First-principles data

r²SCAN+rVV10 run on Pt(111)/Pca2_1-Hf0.5Zr0.5O2(111)/Pt(111) junction in short circuit, 6 cation planes thick, ordered alloy, fcc Pt strained to fit the film, abrupt single-domain model, polarization counted from cubic fluorite, with Si in place of all the outermost cations at its top interface, polarized toward the top interface, at the interface that the polarization points toward (remark: not checked against measurements; an electrode reconstructed; the film reconstructed here) finished: distance between the film's outermost cation plane and the first electrode plane = 2.70 Å, vertical buckling in the electrode's terminating layer at the interface = 0.40 Å, Bader charge per unit area of the electrode half nearer the interface = -1.23 e/nm², Bader atomic charge averaged over the film's outermost O atoms = -1.46 e, z(outermost O) − z(outermost cations) in the film (z pointing outward) = 1.08 Å
r²SCAN+rVV10 run on (001)-oriented polar orthorhombic Hf0.5Zr0.5O2 (space group Pca2_1) between short-circuited oxygen-terminated IrO2(100) electrodes, 8 cation planes thick, ordered alloy, rutile IrO2 strained to fit the film, abrupt single-domain model, polarization counted from cubic fluorite, with 1/2 O removed and 1/2 F added for each outermost cation at its top interface, polarized away from the top interface, at the interface that the polarization points toward (remark: not checked against measurements; the film reconstructed here) finished: distance between the film's outermost cation plane and the first electrode plane = 1.51 Å, vertical buckling in the electrode's terminating layer at the interface = 0.51 Å, Bader charge per unit area of the electrode half nearer the interface = -2.32 e/nm², Bader atomic charge averaged over the film's outermost O atoms = -1.14 e, z(outermost O) − z(outermost cations) in the film (z pointing outward) = 1.24 Å
r²SCAN+rVV10 run on wurtzite Al0.67Sc0.33N(0001) film sandwiched between Ti-terminated TiN(111) electrodes under short-circuit conditions, 8 cation planes thick, ordered alloy with zigzag chains of the rarer cation, rock-salt TiN strained to fit the film, abrupt single-domain model, with Ru in place of the metal of the electrode's first plane at its top interface, polarized toward the top interface, at the interface that the polarization points toward (remark: not checked against measurements; the electrode is strained by up to 5.6%) finished: distance between the film's outermost cation plane and the first electrode plane = 2.42 Å, vertical buckling in the electrode's terminating layer at the interface = 0.72 Å, Bader charge per unit area of the electrode half nearer the interface = -4.60 e/nm², Bader atomic charge averaged over the film's outermost N atoms = -2.19 e, z(outermost N) − z(outermost cations) in the film (z pointing outward) = -0.35 Å
r²SCAN+rVV10 run on wurtzite Al0.67Sc0.33N(0001) film sandwiched between two Mo(110) electrodes under short-circuit boundary conditions, 8 cation planes thick, ordered alloy with zigzag chains of the rarer cation, bcc Mo strained to fit the film, single domain, with 1/3 F added for each outermost cation at its top interface, polarized toward the top interface, at the interface that the polarization points toward (remark: not checked against measurements) finished: distance between the film's outermost cation plane and the first electrode plane = 2.99 Å, vertical buckling in the electrode's terminating layer at the interface = 0.46 Å, Bader charge per unit area of the electrode half nearer the interface = -0.54 e/nm², Bader atomic charge averaged over the film's outermost F atoms = -0.82 e, Bader atomic charge averaged over the film's outermost N atoms = -2.22 e, z(outermost F) − z(outermost cations) in the film (z pointing outward) = 1.40 Å
r²SCAN+rVV10 run on wurtzite Al0.67Sc0.33N(0001) capacitor with Ru(0001) electrodes under short-circuit boundary conditions, 8 cation planes thick, ordered alloy with zigzag chains of the rarer cation, hcp Ru strained to fit the film, abrupt single-domain model, with 1/3 N removed for each outermost cation at its top interface, polarized away from the top interface, at the interface that the polarization points toward (remark: not checked against measurements) finished: distance between the film's outermost cation plane and the first electrode plane = 2.53 Å, vertical buckling in the electrode's terminating layer at the interface = 0.22 Å, Bader charge per unit area of the electrode half nearer the interface = -4.30 e/nm², Bader atomic charge averaged over the film's outermost N atoms = -2.20 e, z(outermost N) − z(outermost cations) in the film (z pointing outward) = -0.43 Å
r²SCAN+rVV10 run on Ir(111)/Pca2_1-Hf0.5Zr0.5O2(111)/Ir(111) junction in short circuit, 6 cation planes thick, ordered alloy, fcc Ir strained to fit the film, abrupt single-domain model, polarization counted from cubic fluorite, with 1/2 O added for each outermost cation at its top interface, polarized away from the top interface, at the interface that the polarization points toward (remark: not checked against measurements) finished: distance between the film's outermost cation plane and the first electrode plane = 2.81 Å, vertical buckling in the electrode's terminating layer at the interface = 0.19 Å, Bader charge per unit area of the electrode half nearer the interface = -1.12 e/nm², Bader atomic charge averaged over the film's outermost O atoms = -1.24 e, z(outermost O) − z(outermost cations) in the film (z pointing outward) = 0.81 Å
r²SCAN+rVV10 run on short-circuited Ru(0001)/Pca2_1-Hf0.5Zr0.5O2(111)/Ru(0001) heterostructure, 6 cation planes thick, ordered alloy, hcp Ru strained to fit the film, abrupt single-domain model, polarization counted from cubic fluorite, with Pt in place of the metal of the electrode's first plane at its top interface, polarized away from the top interface, at the interface that the polarization points toward (remark: not checked against measurements) finished: distance between the film's outermost cation plane and the first electrode plane = 2.83 Å, vertical buckling in the electrode's terminating layer at the interface = 0.17 Å, Bader charge per unit area of the electrode half nearer the interface = -0.76 e/nm², Bader atomic charge averaged over the film's outermost O atoms = -1.27 e, z(outermost O) − z(outermost cations) in the film (z pointing outward) = 0.81 Å
r²SCAN+rVV10 run on KNbO3(001) thin-film capacitor (polar tetragonal P4mm phase) with Co-terminated CoAl(001) electrodes at zero bias (short circuit), 16 cation planes thick, ending in NbO2 below and KO above, CsCl-type CoAl strained to fit the film, abrupt single-domain model, polarized toward the top interface, at the interface that the polarization points away from (remark: not checked against measurements) finished: distance between the film's outermost cation plane and the first electrode plane = 1.94 Å, vertical buckling in the electrode's terminating layer at the interface = 0.00 Å, Bader charge per unit area of the electrode half nearer the interface = 1.06 e/nm², Bader atomic charge averaged over the film's outermost O atoms = -1.19 e, z(outermost O) − z(outermost cations) in the film (z pointing outward) = 0.05 Å